Simulation summary

Cu₃La₃Sb₄ (I-43d); HSE06; computed bandgap energy: 0.53 eV
Ca₂MgNZn (P4/mmm); HSE06; B_0: 55 GPa
AlIrSc (P-62m); N12; average volume per atom: 16.6 Å^3/atom
Ir₂MnZn (P4/mmm); MACE-MPA-0 (machine-learned potential) (remark: not the ground state); B_0: 193 GPa
CoFe₄Mn₄ (I4/mmm); SevenNet-l3i5 (machine-learned potential); Hill shear modulus: 110.7 GPa; Young's modulus E in the Hill approximation: 289.4 GPa; elastic stiffness coefficient c11: 469.3 GPa; elastic stiffness coefficient c12: 53.61 GPa; elastic stiffness coefficient c13: 219.4 GPa; elastic stiffness coefficient c33: 337.0 GPa
BC₂Sc₂ (I4/mmm), +0.75% biaxial strain in the (001) plane; MACE-MPA-0 (machine-learned potential); lowest zone-center optical phonon frequency (negative if imaginary): 199.3 cm⁻¹
KLiMg3O4 (Cm); HSE06; enthalpy of formation: -2.35 eV/atom
Cd6Mg2Se5Te3 (P3m1); HSE06; computed bandgap energy: 1.12 eV